At the r²SCAN+rVV10 level, a neutral tin-on-hafnium antisite defect in Fe3Hf2Sn (P6_3/mmc) (36 atoms/cell) shows an average DOS within approximately ±0.4 eV of the Fermi level of 0.562 states/eV per atom, a degree of spin polarisation around E_F of -1.80 %, a total magnetization of the cell of 31.42 μ_B and a largest single-site spin moment (m_max) of 2.421 μ_B.